{"compound": "BaMg2Sb2", "space_group": "Fddd", "method": "LC-ωPBE", "computed VBM–CBM gap [eV]": 4.80}
{"compound": "LuCuSn", "space_group": "P63mc", "method": "LDA", "computed VBM–CBM gap [eV]": 0.00}
{"compound": "Ba3SrAg4Se6", "space_group": "Cm", "system": "(100) in-plane biaxial strain of -0.5%", "method": "B3PW91", "computed VBM–CBM gap [eV]": 2.32}
{"compound": "Ge2Bi2S5", "space_group": "P-3m1", "method": "evGW0@PBEsol", "computed VBM–CBM gap [eV]": 0.79}